Calculations on (111) cleavage through a layer of substitutional Sb on Cu sites in Cu [Fm-3m] (1 Sb per 4 primitive in-plane unit cells (planar density 4.52 × 10¹⁴ cm⁻²), electrically neutral cell, fracture plane between layers initially 2.06 Å apart) with r²SCAN+rVV10 on r²SCAN geometries (remark: the same calculation in r2SCAN missed its lab check) yield an E_seg per Sb atom (bulk → relaxed cleavage surface, negative values weaken cohesion) of -2.08 eV and a relaxed (W_sep − W_sep,pure)/W_sep,pure of -40.5 %.